Calculated properties

Na6S5O (space group P3), +2% uniaxial deformation along [1-100] / MACE-MPA-0 (machine-learned potential) / strain-induced change in total energy 0.989 meV per atom / uniaxial normal stress (compression negative) 0.704 GPa
BaSrHf2O6 (space group P4/mmm), +2% uniaxial strain along [001], other dimensions held / PBEsol / strain-induced change in total energy 5.535 meV per atom / uniaxial normal stress (compression negative) 6.367 GPa